When the reaction SiH3Me → SiH2Me* + H* (opening one of the surface's Si-Si bonds; SiH3Me = methylsilane) on Si(110), with one H on each top Si atom (1.25 nm² cell) is calculated with rev-vdW-DF2//r2SCAN+rVV10 (remark: r2SCAN+rVV10 missed its lab check on barriers), the activation barrier (from the adsorbed state) is 2.48 eV and the transition-state energy (relative to the separated reactants) is 2.27 eV. When the etch step (*Si)2(*SiH)GeF + HF(g) + H2O(g) → (*Si)(*SiH)GeF2 + *SiH + H2O(g) (HF breaking the Ge-Si back bond, with H2O as the proton's relay) on Si₀.₅Ge₀.₅(100)-(2×1) with its dimer atoms each bearing one H (four-coordinate germanium site, initial bond distances 1.76 Å to fluorine and 2.40, 2.41 and 2.45 Å to silicon, 1.22 nm² cell) is calculated with RPBE//r2SCAN+rVV10 (remark: r2SCAN+rVV10 missed its lab check on barriers; one random arrangement of the alloy; other bonds change too), the activation barrier (from the adsorbed state) is 1.95 eV, the transition-state energy (relative to the separated reactants) is 1.57 eV and the reverse barrier (from the adsorbed products) is 1.30 eV. When the reaction O-ZrCl3* + NH3 → O-ZrCl2(NH2)* + HCl (co-reactant's ligand exchange; following O-H* + ZrCl4 → O-ZrCl3* + HCl; the grafted Zr is bonded to one O and one OH of the surface) on hydroxylated α-cristobalite SiO₂(101) with 4.9 single silanols per nm² (1.63 nm² supercell) is calculated with r2SCAN+rVV10 (remark: this method missed its lab check on barriers), the activation barrier (from the adsorbed state) is 1.83 eV, the transition-state energy (relative to the separated reactants) is 0.63 eV, the reverse barrier (from the adsorbed products) is 0.00 eV and the overall barrier (largest rise from any state to a later one, desorption included) is 2.17 eV. We ran r2SCAN on r2SCAN+rVV10 geometries on the reaction Si-O + H2O → Si-OH + H-O of one molecule with one Si-O bond in amorphous La₂Si₂O₇ network (one representative site: d(Si–O) = 1.6 Å, attacked Si neighbors 4 O, leaving O neighbors 1 Si + 2 La, ∠Si–O–X = 124°, 134° from this bond) (remark: barely checked against measurements; a learned potential made the glass; other bonds change too; probably about 0.2 eV too low, to judge by coupled cluster on molecules; the search is unsure in glasses with a metal; the highest of 3 saddles; includes the molecule's move from another atom, where it may react more easily; a higher saddle may lie on the way) and found that its activation barrier (from the molecule's lowest state beside the bond) is 1.63 eV. When the reaction O-H* + GaEt3 → O-GaEt2* + C2H6 (first ligand exchange) on hydroxylated β-Ga₂O₃(010) surface (5.8 terminal OH nm⁻², 5.8 bridging OH nm⁻²) (1.37 nm² supercell) is calculated with ωB97M-V//r2SCAN+rVV10 (remark: r2SCAN+rVV10 missed its lab check on barriers; a lower path may exist), the activation barrier (from the adsorbed state) is 0.88 eV, the transition-state energy (relative to the separated reactants) is -0.45 eV, the reverse barrier (from the adsorbed products) is 1.67 eV and the overall barrier (largest rise from any state to a later one, desorption included) is 0.88 eV. When the reaction SiMe2Cl2 → SiC2H6* + Cl* + Cl* (SiMe2Cl2 = dichlorodimethylsilane) on clean (110) surface of tungsten (surface cell area 1.13 nm²) is calculated with rev-vdW-DF2//r2SCAN+rVV10 (remark: r2SCAN+rVV10 missed its lab check on barriers), the activation barrier (from the adsorbed state) is 0.38 eV and the transition-state energy (relative to the separated reactants) is -0.30 eV. When the ligand transfer F* + SiCl4 → Cl* + SiFCl3, which hands Cl to a top Zr atom (originally bonded to 6 F) on β-ZrF₄ (100) surface (1.54 nm² supercell) is calculated with rev-vdW-DF2//r2SCAN+rVV10 (remark: r2SCAN+rVV10 missed its lab check on barriers), the activation barrier (from the adsorbed state) is 0.90 eV, the transition-state energy (relative to the separated reactants) is 0.55 eV, the reverse barrier (from the adsorbed products) is 0.95 eV and the overall barrier (largest rise from any state to a later one, desorption included) is 0.90 eV. We ran optB88-vdW//r2SCAN+rVV10 on the reaction C6H6N* + H* → aniline at a full inhibitor layer of aniline (bound by aniline + OH* → C6H6N* + H2O; 4.5 per nm²) on a-Al₂O₃ slab with 7.2 surface OH per nm² (surface cell area 1.11 nm²) (remark: r2SCAN+rVV10 missed its lab check on layers' densities and losses; one patch of a glass that a learned potential made; the slab has a lower form) and found that its activation barrier is 0.16 eV, its reaction energy (to the adsorbed products) is -0.52 eV, its reaction energy (to the separated products) is 1.31 eV and its desorption energy of the gaseous product is 1.83 eV.